Simulation summary

Compound	Symmetry	System	Method	Remark	Result
alpha-Al2O3	R-3c	Os on Al's site, charge 0, spin 1/2, about C3 symmetry, nucleus: O with 4 Al at 1.84 to 1.98 Å, 3.85 Å from the atom with the most spin, mean of 3 alike	r2SCAN on HSE06 geometries	in a test radical the isotropic part was over 25% off the all-electron value	¹⁷O hyperfine coupling (Axx + Ayy + Azz)/3 -1.70 MHz; anisotropic part b of the ¹⁷O hyperfine interaction (A∥ = a_iso + 2b) -0.43 MHz
bare Ru(101̄0) following hydrogen adsorption, 6.5 × 10¹⁴ cm⁻² H added	-	reaction 1/2 H2(g) → H(surface), 0.92 nm² surface cell	rev-vdW-DF2//r2SCAN+rVV10	r2SCAN+rVV10 missed its lab check; its electronic state is in doubt; r2SCAN+rVV10's magnetism here may be an artefact	average ΔE of reaction over the coverage range from zero to the present coverage -0.57 eV; avg. reaction energy, initial coverage 4.4 nm⁻², final coverage as stated -0.59 eV